DFT results

compound	space group	system	method	remark	result
NiFe2TiO6	R3, no. 146	-	PET-OMat-S (machine-learned potential)	-	c44 80.04 GPa; Poisson's ratio (Hill) 0.304; polycrystalline P-wave velocity 7.649 km/s; S-wave velocity of the polycrystalline material 4.055 km/s; Debye temperature from elastic constants 616.8 K
TiSnSe	P4/nmm	-	PET-OMAD-S (machine-learned potential)	-	c44 31.60 GPa; Poisson's ratio (Hill) 0.292; polycrystalline P-wave velocity 4.788 km/s; S-wave velocity of the polycrystalline material 2.596 km/s; Debye temperature from elastic constants 319.3 K
VMnAl2	P4/mmm, no. 123	-	SevenNet-0 (machine-learned potential)	-	c44 74.60 GPa; Poisson's ratio (Hill) 0.361; polycrystalline P-wave velocity 5.975 km/s; S-wave velocity of the polycrystalline material 2.784 km/s; Debye temperature from elastic constants 388.0 K
ZrTaCoSi2	I-4m2, no. 119	-	SevenNet-l3i5 (machine-learned potential)	-	c44 51.53 GPa; Poisson's ratio (Hill) 0.375; polycrystalline P-wave velocity 5.230 km/s; S-wave velocity of the polycrystalline material 2.342 km/s; Debye temperature from elastic constants 312.8 K
Hf2SnSe6	P-31m, no. 162	-	rev-vdW-DF2	-	c44 10.00 GPa; Poisson's ratio (Hill) 0.262
PdAuIn2	P-3m1, no. 164	-	MACE-MPA-0 (machine-learned potential)	-	c44 30.31 GPa; Poisson's ratio (Hill) 0.412
ZrPd2Cu	I4/mmm, no. 139	-	SevenNet-l3i5 (machine-learned potential)	-	c44 55.57 GPa; Poisson's ratio (Hill) 0.371; polycrystalline P-wave velocity 4.711 km/s; S-wave velocity of the polycrystalline material 2.131 km/s; Debye temperature from elastic constants 284.0 K
Fe4CuPd2Ni	P4/mmm, no. 123	-	MACE-MPA-0 (machine-learned potential)	-	c44 96.87 GPa; Poisson's ratio (Hill) 0.329; polycrystalline P-wave velocity 5.069 km/s; S-wave velocity of the polycrystalline material 2.557 km/s; Debye temperature from elastic constants 364.4 K
K2CdSnI6	R3, no. 146	-	PET-OMAD-S (machine-learned potential)	-	c44 7.14 GPa; Poisson's ratio (Hill) 0.355; polycrystalline P-wave velocity 2.519 km/s; S-wave velocity of the polycrystalline material 1.196 km/s; Debye temperature from elastic constants 116.3 K
CBrN	R3m, no. 160	-	SevenNet-0+D3(BJ) (machine-learned potential)	-	c44 2.06 GPa; Poisson's ratio (Hill) 0.306
MnFeIr2Co2In2	P-4m2, no. 115	-	PET-OMat-S (machine-learned potential)	-	c44 83.33 GPa; Poisson's ratio (Hill) 0.362; polycrystalline P-wave velocity 4.379 km/s; S-wave velocity of the polycrystalline material 2.035 km/s; Debye temperature from elastic constants 278.4 K
Re3Pt12Co	P4/mmm, no. 123	-	PET-OMat-S (machine-learned potential)	-	c44 110.2 GPa; Poisson's ratio (Hill) 0.342; polycrystalline P-wave velocity 4.239 km/s; S-wave velocity of the polycrystalline material 2.078 km/s; Debye temperature from elastic constants 280.1 K
Ti3SnO	Pm-3m, no. 221	-	DFT-PBEsol	-	c44 49.60 GPa; largest local magnetic moment (spin contribution) 0.396 μ_B; Poisson's ratio (Hill) 0.398; polycrystalline P-wave velocity 5.579 km/s; S-wave velocity of the polycrystalline material 2.298 km/s; Debye temperature from elastic constants 318.6 K
Au4Cu3Hg	I4/mmm	on the lattice of Au4Cu3Zn	MACE-MPA-0 (machine-learned potential)	-	c44 64.23 GPa; Poisson's ratio (Hill) 0.430; polycrystalline P-wave velocity 3.546 km/s; S-wave velocity of the polycrystalline material 1.242 km/s; Debye temperature from elastic constants 169.1 K
Co2PtAl4	R-3m, no. 166	-	MACE-MPA-0 (machine-learned potential)	-	c44 81.06 GPa; Poisson's ratio (Hill) 0.278; polycrystalline P-wave velocity 6.179 km/s; S-wave velocity of the polycrystalline material 3.426 km/s; Debye temperature from elastic constants 476.8 K
CrCo7	P4/mmm, no. 123	-	MEAM (force field)	-	c44 87.81 GPa; Poisson's ratio (Hill) 0.326; polycrystalline P-wave velocity 5.890 km/s; S-wave velocity of the polycrystalline material 2.991 km/s; Debye temperature from elastic constants 447.8 K
CrMnRh4Al2	P4/mmm	-	DFT-PBEsol	-	c44 134.5 GPa; Poisson's ratio (Hill) 0.305; polycrystalline P-wave velocity 6.207 km/s; S-wave velocity of the polycrystalline material 3.288 km/s; Debye temperature from elastic constants 462.4 K
Ta8Nb2CrMo	I4/mmm, no. 139	-	SevenNet-0 (machine-learned potential)	-	c44 12.52 GPa; Poisson's ratio (Hill) 0.455; polycrystalline P-wave velocity 4.061 km/s; S-wave velocity of the polycrystalline material 1.168 km/s; Debye temperature from elastic constants 152.5 K
WMnAs	P4/nmm, no. 129	-	DFT-PBEsol	not the ground state	c44 18.59 GPa; largest local magnetic moment (spin contribution) 2.811 μ_B; MAE per atom (> 0 for easy axis) -0.514 meV per atom; magnetocrystalline anisotropy energy density (positive for an easy axis) -5.429 MJ/m³; local orbital moment on the most magnetic species 0.074 μ_B
La2CoGa10	I4/mmm, no. 139	-	MACE-MPA-0 (machine-learned potential)	-	c44 6.16 GPa; Poisson's ratio (Hill) 0.377
Mg3Hg4Se7	R3m, no. 160	-	DFT (r2SCAN)	-	c44 13.14 GPa; Poisson's ratio (Hill) 0.363; polycrystalline P-wave velocity 3.404 km/s; S-wave velocity of the polycrystalline material 1.579 km/s; Debye temperature from elastic constants 174.0 K
TaRhAl5	P4/mmm, no. 123	-	PET-OMAD-S (machine-learned potential)	-	c44 70.81 GPa; Poisson's ratio (Hill) 0.285; polycrystalline P-wave velocity 5.846 km/s; S-wave velocity of the polycrystalline material 3.206 km/s; Debye temperature from elastic constants 423.1 K
Cd5SSeTe3	R3m, no. 160	-	Stillinger-Weber (force field)	-	c44 22.47 GPa; Poisson's ratio (Hill) 0.282; polycrystalline P-wave velocity 3.740 km/s; S-wave velocity of the polycrystalline material 2.059 km/s; Debye temperature from elastic constants 218.2 K
Ag2Cu4Al	R3m, no. 160	-	EAM (force field)	-	c44 30.63 GPa; Poisson's ratio (Hill) 0.376; polycrystalline P-wave velocity 4.287 km/s; S-wave velocity of the polycrystalline material 1.913 km/s; Debye temperature from elastic constants 264.5 K
Sc4RuNi	I422	at 4 GPa	PET-OMat-S (machine-learned potential)	-	c44 16.42 GPa; Poisson's ratio (Hill) 0.381; polycrystalline P-wave velocity 5.115 km/s; S-wave velocity of the polycrystalline material 2.243 km/s; Debye temperature from elastic constants 284.1 K
CaMnF6	P312	-	DFT-PBEsol	-	c44 39.57 GPa; largest local magnetic moment (spin contribution) 2.689 μ_B; MAE per atom (> 0 for easy axis) -0.006 meV per atom; magnetocrystalline anisotropy energy density (positive for an easy axis) -0.068 MJ/m³; Poisson's ratio (Hill) 0.311; polycrystalline P-wave velocity 4.674 km/s
Cu2InBTe4	I-4	-	SevenNet-0 (machine-learned potential)	-	c44 17.00 GPa; Poisson's ratio (Hill) 0.385; polycrystalline P-wave velocity 3.393 km/s; S-wave velocity of the polycrystalline material 1.465 km/s; Debye temperature from elastic constants 165.4 K
AgCu2TiSe4	I-42m, no. 121	-	SevenNet-l3i5 (machine-learned potential)	-	c44 15.59 GPa; Poisson's ratio (Hill) 0.398; polycrystalline P-wave velocity 3.680 km/s; S-wave velocity of the polycrystalline material 1.516 km/s; Debye temperature from elastic constants 177.7 K
BaLa2Se3	P-3m1, no. 164	-	PET-OMat-S (machine-learned potential)	-	c44 43.03 GPa; Poisson's ratio (Hill) 0.284; polycrystalline P-wave velocity 3.908 km/s; S-wave velocity of the polycrystalline material 2.145 km/s; Debye temperature from elastic constants 226.7 K
Ta4Pd	I4/m, no. 87	-	EAM (force field)	-	c44 82.57 GPa; Poisson's ratio (Hill) 0.347; polycrystalline P-wave velocity 4.080 km/s; S-wave velocity of the polycrystalline material 1.973 km/s; Debye temperature from elastic constants 252.5 K
La2AgGa	Fm-3m	-	DFT-PBEsol	-	c44 27.04 GPa; Poisson's ratio (Hill) 0.373; polycrystalline P-wave velocity 3.286 km/s; S-wave velocity of the polycrystalline material 1.478 km/s; Debye temperature from elastic constants 167.2 K
Sr2VInAl2S8	P-42m	-	hybrid DFT (HSE06)	-	c44 14.09 GPa; largest local magnetic moment (spin contribution) 1.840 μ_B; Poisson's ratio (Hill) 0.274; polycrystalline P-wave velocity 4.406 km/s; S-wave velocity of the polycrystalline material 2.458 km/s; Debye temperature from elastic constants 279.0 K